DFT results

HSE predicts that orthorhombic AuBaScSe$_3$ (Cmcm) has a calculated band gap of 1.61 eV. r²SCAN predicts that tetragonal MnRu$_3$Si$_2$ (P4/mmm) has a calculated band gap of 0.00 eV. r2SCAN+rVV10 predicts that rhombohedral Br$_6$InPbTl$_2$ (R3) has a calculated band gap of 0.06 eV. HSE gives monoclinic AcBrO$_4$W (C2/m) a calculated band gap of 4.07 eV. HSE predicts that tetragonal CaIn$_2$Ir$_4$Sn$_4$ (I$\bar{4}$2m) has a calculated band gap of 0.08 eV. r²SCAN predicts that Li3SmBi2S6 (C2/m) (remark: 4f levels left out) has a calculated band gap of 2.40 eV. r²SCAN gives Nb2Ru5GaB2 (P4/mbm) a calculated band gap of 0.00 eV. HSE gives triclinic Ca$_9$Co$_4$O$_{24}$Y$_3$ (P1) a calculated band gap of 1.43 eV.